Simulation summary

Task: estimate the r2SCAN result for K2Zn(NH2)4 [P-1].
Answer: number of electrons in occupied 1s states per H atom 0.4 and DOS-weighted average of E − E_VBM over occupied H 1s states -6.07 eV

Q: What does r2SCAN give for La2AgIn7 [P4mm]?
A: The number of electrons in occupied 5d states per La atom is 2.0, the occupied La 5d band centre relative to E_F is -2.14 eV, the number of electrons in occupied 4f states per La atom is 0.2, the occupied La 4f band centre relative to E_F is -1.18 eV, the number of electrons in occupied 4d states per Ag atom is 9.7 and the occupied Ag 4d band centre relative to E_F is -5.56 eV.

Q: What does r2SCAN give for NiRh12Ir3 [P4/mmm]?
A: The number of electrons in occupied 3d states per Ni atom is 8.7, the occupied Ni 3d band centre relative to E_F is -2.11 eV, the number of electrons in occupied 4d states per Rh atom is 8.1, the occupied Rh 4d band centre relative to E_F is -3.21 eV, the number of electrons in occupied 5d states per Ir atom is 7.8 and the occupied Ir 5d band centre relative to E_F is -3.60 eV.

Q: What does r2SCAN give for Pa3Ni4Si4 [Immm]?
A: The number of electrons in occupied 6d states per Pa atom is 3.4, the occupied Pa 6d band centre relative to E_F is -3.02 eV, the number of electrons in occupied 5f states per Pa atom is 1.5, the occupied Pa 5f band centre relative to E_F is -1.43 eV, the number of electrons in occupied 3d states per Ni atom is 8.8 and the occupied Ni 3d band centre relative to E_F is -2.58 eV.

Task: estimate the r2SCAN result for Ba2Co4Ge3As [Amm2].
Answer: number of electrons in occupied 4p states per Ge atom 3.4, occupied Ge 4p band centre relative to E_F -2.90 eV, number of electrons in occupied 4s states per As atom 1.7, occupied As 4s band centre relative to E_F -11.67 eV, number of electrons in occupied 4p states per As atom 4.1 and occupied As 4p band centre relative to E_F -3.86 eV

Task: estimate the r2SCAN result for CrRh4CuGa2 [P4/mmm].
Answer: number of electrons in occupied 3d states per Cr atom 4.8, occupied Cr 3d band centre relative to E_F -2.33 eV, number of electrons in occupied 4d states per Rh atom 8.4, occupied Rh 4d band centre relative to E_F -2.78 eV, number of electrons in occupied 3d states per Cu atom 9.7 and occupied Cu 3d band centre relative to E_F -2.39 eV

Task: estimate the r²SCAN+U result for Ca2LaCu2GaO7 [Ima2].
Answer: number of electrons in occupied 5d states per La atom 1.2, DOS-weighted average of E − E_VBM over occupied La 5d states -3.08 eV, number of electrons in occupied 4f states per La atom 0.3, DOS-weighted average of E − E_VBM over occupied La 4f states -1.85 eV, number of electrons in occupied 3d states per Cu atom 9.2 and DOS-weighted average of E − E_VBM over occupied Cu 3d states -3.65 eV

Q: What does r2SCAN give for Dy5Tl3 [I4/mcm]?
A: The number of electrons in occupied 5d states per Dy atom is 1.9, the occupied Dy 5d band centre relative to E_F is -1.59 eV, the number of electrons in occupied 6s states per Tl atom is 1.3, the occupied Tl 6s band centre relative to E_F is -6.99 eV, the number of electrons in occupied 6p states per Tl atom is 2.6 and the occupied Tl 6p band centre relative to E_F is -1.67 eV.

Task: estimate the r2SCAN result for Ca2MgMoO6 [P2_1/c].
Answer: number of electrons in occupied 4d states per Mo atom 3.3, DOS-weighted average of E − E_VBM over occupied Mo 4d states -3.96 eV, number of electrons in occupied 2p states per O atom 5.1 and DOS-weighted average of E − E_VBM over occupied O 2p states -1.75 eV

Q: What does r²SCAN+rVV10 give for OsOCl4 [P2_1/c]?
A: The number of electrons in occupied 5d states per Os atom is 5.5, the DOS-weighted average of E − E_VBM over occupied Os 5d states is -4.96 eV, the number of electrons in occupied 2p states per O atom is 4.3, the DOS-weighted average of E − E_VBM over occupied O 2p states is -5.66 eV, the number of electrons in occupied 3p states per Cl atom is 5.2 and the DOS-weighted average of E − E_VBM over occupied Cl 3p states is -2.67 eV.

Task: estimate the r2SCAN result for Tutton salt Tl2Zn(SeO4)2·6H2O.
Answer: number of electrons in occupied 1s states per H atom 0.4, DOS-weighted average of E − E_VBM over occupied H 1s states -6.96 eV, number of electrons in occupied 4p states per Se atom 1.4, DOS-weighted average of E − E_VBM over occupied Se 4p states -5.30 eV, number of electrons in occupied 2p states per O atom 5.0 and DOS-weighted average of E − E_VBM over occupied O 2p states -2.99 eV

Q: What does r2SCAN give for CmFeAsO [P4/nmm]?
A: The Cm 6d orbital occupancy per atom is 1.5, the centroid of the occupied Cm 6d PDOS (VBM set to zero) is -4.59 eV, the Cm 5f orbital occupancy per atom is 7.1, the centroid of the occupied Cm 5f PDOS (VBM set to zero) is -2.99 eV, the number of electrons in occupied 3d states per Fe atom is 6.7 and the DOS-weighted average of E − E_VBM over occupied Fe 3d states is -3.03 eV.